Simulation summary

r²SCAN+rVV10//rev-vdW-DF2 gives adsorbed cyclo-CH2CH2CH2CH2CH2CH2CH2CH2 on the (111) surface of rhodium (remark: the same calculation in rev-vdW-DF2 missed its lab check on binding energies; the slab's lower magnetic state isn't used) a harmonic free energy of adsorption at 10 Pa and 200 °C of 0.06 eV, a harmonic free energy of adsorption at 10 Pa and 300 °C of 0.31 eV and a harmonic free energy of adsorption at 10 Pa and 400 °C of 0.56 eV. r²SCAN+rVV10//rev-vdW-DF2 predicts that CH3CHCH2 on the Si-terminated C49-TiSi2(021) surface (a < c < b) (remark: the same calculation in rev-vdW-DF2 missed its lab check on binding energies) has a harmonic free energy of adsorption at 10 Pa and 200 °C of 0.01 eV, a harmonic free energy of adsorption at 10 Pa and 300 °C of 0.28 eV and a harmonic free energy of adsorption at 10 Pa and 400 °C of 0.55 eV. optB88-vdW//rev-vdW-DF2 gives AlCp adsorbed on Al-terminated γ-TiAl(110) (remark: the same calculation in rev-vdW-DF2 missed its lab check on binding energies) a harmonic free energy of adsorption at 10 Pa and 200 °C of -0.73 eV, a harmonic free energy of adsorption at 10 Pa and 300 °C of -0.49 eV and a harmonic free energy of adsorption at 10 Pa and 400 °C of -0.25 eV. optB88-vdW//rev-vdW-DF2 predicts that MoOI2 adspecies on the Si termination of Mo3Si(110) (remark: the same calculation in rev-vdW-DF2 missed its lab check on binding energies) has a harmonic free energy of adsorption at 10 Pa and 200 °C of -3.06 eV, a harmonic free energy of adsorption at 10 Pa and 300 °C of -2.75 eV and a harmonic free energy of adsorption at 10 Pa and 400 °C of -2.44 eV. optB88-vdW//rev-vdW-DF2 predicts that Al(iPr-amd)(CH3)2 adsorbed on Al/Ni-terminated NiAl(110) (iPr-amd: N,N'-diisopropylacetamidinate) (remark: the same calculation in rev-vdW-DF2 missed its lab check on binding energies) has a harmonic free energy of adsorption at 10 Pa and 200 °C of 0.40 eV, a harmonic free energy of adsorption at 10 Pa and 300 °C of 0.69 eV and a harmonic free energy of adsorption at 10 Pa and 400 °C of 0.97 eV. RPBE//rev-vdW-DF2 predicts that HCN on Hf/N-terminated HfN(100) (remark: the same calculation in rev-vdW-DF2 missed its lab check on binding energies; the program warned about an electronic state) has a harmonic free energy of adsorption at 10 Pa and 200 °C of -0.07 eV, a harmonic free energy of adsorption at 10 Pa and 300 °C of 0.18 eV and a harmonic free energy of adsorption at 10 Pa and 400 °C of 0.43 eV. r²SCAN+rVV10//rev-vdW-DF2 gives adsorbed cyclo-CH2CH2CH2CH2CH2CH2CHCH on the (0001) surface of ruthenium (remark: the same calculation in rev-vdW-DF2 missed its lab check on binding energies) a harmonic free energy of adsorption at 10 Pa and 200 °C of -0.93 eV, a harmonic free energy of adsorption at 10 Pa and 300 °C of -0.64 eV and a harmonic free energy of adsorption at 10 Pa and 400 °C of -0.36 eV. optB88-vdW//rev-vdW-DF2 predicts that Rh(acac)3 adsorbed on Al/Rh-terminated RhAl(110) (acac: acetylacetonate) (remark: the same calculation in rev-vdW-DF2 missed its lab check on binding energies) has a harmonic free energy of adsorption at 10 Pa and 200 °C of 0.38 eV, a harmonic free energy of adsorption at 10 Pa and 300 °C of 0.73 eV and a harmonic free energy of adsorption at 10 Pa and 400 °C of 1.07 eV. optB88-vdW//rev-vdW-DF2 gives adsorbed BI3 on Mo(111) (remark: the same calculation in rev-vdW-DF2 missed its lab check on binding energies) a harmonic free energy of adsorption at 10 Pa and 200 °C of -1.28 eV, a harmonic free energy of adsorption at 10 Pa and 300 °C of -1.04 eV and a harmonic free energy of adsorption at 10 Pa and 400 °C of -0.81 eV. rev-vdW-DF2 gives SiCl3N(CH3)2 adsorbed on Si-terminated tetragonal WSi2(112) (remark: this method missed its lab check on binding energies) a harmonic free energy of adsorption at 10 Pa and 200 °C of 0.49 eV, a harmonic free energy of adsorption at 10 Pa and 300 °C of 0.78 eV and a harmonic free energy of adsorption at 10 Pa and 400 °C of 1.07 eV. rev-vdW-DF2 predicts that ZrBr3 adsorbed on Si-terminated ZrSi2(021) (axes c < a < b) (remark: this method missed its lab check on binding energies) has a harmonic free energy of adsorption at 10 Pa and 200 °C of -2.20 eV, a harmonic free energy of adsorption at 10 Pa and 300 °C of -1.91 eV and a harmonic free energy of adsorption at 10 Pa and 400 °C of -1.62 eV. rev-vdW-DF2 gives Al(N(CH3)2)2(iPr-amd) adsorbed on Al/Co-terminated CoAl(110) (iPr-amd: N,N'-diisopropylacetamidinate) (remark: this method missed its lab check on binding energies) a harmonic free energy of adsorption at 10 Pa and 200 °C of -0.14 eV, a harmonic free energy of adsorption at 10 Pa and 300 °C of 0.23 eV and a harmonic free energy of adsorption at 10 Pa and 400 °C of 0.60 eV. r²SCAN+rVV10//rev-vdW-DF2 predicts that Al(Me-amd)Cl2 surface species on Al/Ir-terminated IrAl(110) (Me-amd: N,N'-dimethylacetamidinate) (remark: the same calculation in rev-vdW-DF2 missed its lab check on binding energies) has a harmonic free energy of adsorption at 10 Pa and 200 °C of -0.67 eV, a harmonic free energy of adsorption at 10 Pa and 300 °C of -0.33 eV and a harmonic free energy of adsorption at 10 Pa and 400 °C of 0.01 eV. rev-vdW-DF2 predicts that Ir(acac)3* on the Ir(211) surface (acac: acetylacetonate) (remark: this method missed its lab check on binding energies) has a harmonic free energy of adsorption at 10 Pa and 200 °C of -1.53 eV, a harmonic free energy of adsorption at 10 Pa and 300 °C of -1.17 eV and a harmonic free energy of adsorption at 10 Pa and 400 °C of -0.81 eV. RPBE//rev-vdW-DF2 gives AlH2(hfac) adsorbed on Al-terminated θ-CuAl2(001) (hfac: hexafluoroacetylacetonate) (remark: the same calculation in rev-vdW-DF2 missed its lab check on binding energies) a harmonic free energy of adsorption at 10 Pa and 200 °C of 0.41 eV, a harmonic free energy of adsorption at 10 Pa and 300 °C of 0.72 eV and a harmonic free energy of adsorption at 10 Pa and 400 °C of 1.03 eV. rev-vdW-DF2 gives AlBr2I adspecies on the Al termination of Al3Ta(110) (remark: this method missed its lab check on binding energies) a harmonic free energy of adsorption at 10 Pa and 200 °C of -1.16 eV, a harmonic free energy of adsorption at 10 Pa and 300 °C of -0.89 eV and a harmonic free energy of adsorption at 10 Pa and 400 °C of -0.62 eV. rev-vdW-DF2 predicts that SiF2I2 on Ni/Si-terminated NiSi(111) (remark: this method missed its lab check on binding energies) has a harmonic free energy of adsorption at 10 Pa and 200 °C of 0.75 eV, a harmonic free energy of adsorption at 10 Pa and 300 °C of 1.00 eV and a harmonic free energy of adsorption at 10 Pa and 400 °C of 1.26 eV. r²SCAN+rVV10//rev-vdW-DF2 predicts that CH2CCH2 adspecies on the Al termination of RuAl(100) (remark: the same calculation in rev-vdW-DF2 missed its lab check on binding energies) has a harmonic free energy of adsorption at 10 Pa and 200 °C of -0.41 eV, a harmonic free energy of adsorption at 10 Pa and 300 °C of -0.14 eV and a harmonic free energy of adsorption at 10 Pa and 400 °C of 0.12 eV. rev-vdW-DF2 predicts that RuCp2 adsorbed on Ru/Si-terminated CsCl-type RuSi(110) (remark: this method missed its lab check on binding energies) has a harmonic free energy of adsorption at 10 Pa and 200 °C of 0.63 eV, a harmonic free energy of adsorption at 10 Pa and 300 °C of 0.87 eV and a harmonic free energy of adsorption at 10 Pa and 400 °C of 1.11 eV. RPBE//rev-vdW-DF2 gives MoO2/MoSi2(110) (tetragonal phase, Mo/Si-terminated) (remark: the same calculation in rev-vdW-DF2 missed its lab check on binding energies) a harmonic free energy of adsorption at 10 Pa and 200 °C of -2.80 eV, a harmonic free energy of adsorption at 10 Pa and 300 °C of -2.52 eV and a harmonic free energy of adsorption at 10 Pa and 400 °C of -2.24 eV. r²SCAN+rVV10//rev-vdW-DF2 gives C2H4 adsorbed on Si-terminated MnP-type RhSi(011) (axes b < a < c) (remark: the same calculation in rev-vdW-DF2 missed its lab check on binding energies) a harmonic free energy of adsorption at 10 Pa and 200 °C of 0.08 eV, a harmonic free energy of adsorption at 10 Pa and 300 °C of 0.34 eV and a harmonic free energy of adsorption at 10 Pa and 400 °C of 0.59 eV. r²SCAN+rVV10//rev-vdW-DF2 gives adsorbed WOI3 on W(110) (remark: the same calculation in rev-vdW-DF2 missed its lab check on binding energies; some starts fell apart, so it may be short-lived) a harmonic free energy of adsorption at 10 Pa and 200 °C of -5.25 eV, a harmonic free energy of adsorption at 10 Pa and 300 °C of -4.94 eV and a harmonic free energy of adsorption at 10 Pa and 400 °C of -4.62 eV. optB88-vdW//rev-vdW-DF2 predicts that adsorbed CH3I on the Ni-terminated (100) surface of δ-Ni2Si (axis convention b < a < c) (remark: the same calculation in rev-vdW-DF2 missed its lab check on binding energies) has a harmonic free energy of adsorption at 10 Pa and 200 °C of 0.05 eV, a harmonic free energy of adsorption at 10 Pa and 300 °C of 0.28 eV and a harmonic free energy of adsorption at 10 Pa and 400 °C of 0.51 eV. rev-vdW-DF2 gives BI3 adsorbed on Cu(111) (remark: this method missed its lab check on binding energies; some starts fell apart, so it may be short-lived) a harmonic free energy of adsorption at 10 Pa and 200 °C of -0.66 eV, a harmonic free energy of adsorption at 10 Pa and 300 °C of -0.41 eV and a harmonic free energy of adsorption at 10 Pa and 400 °C of -0.17 eV.